Calculated properties

* Si: the Si(001) surface with 1 Ge, 4 O and 1 H added, and 1 Si removed, structure ab68f4: PBEsol energy from the start -0.10 eV